Calculated properties

Formula & System & Functional & Remark & E_TS(covered) − E_TS(clean), both relative to the gas phase [eV] \\
\hline
silicon-assisted abstraction MoOCl₄* + Si* → MoOCl₃* + SiCl* on Mo(321) precovered with 5.4 Si per nm² & in-plane cell area 1.11 nm² & optB88-vdW//rev-vdW-DF2 & the same calculation in rev-vdW-DF2 missed its lab check on clean surfaces' barriers; only an estimate, as no saddle converged; the clean surface's value is doubtful; the top lies below the separated reactants or products & 3.17 \\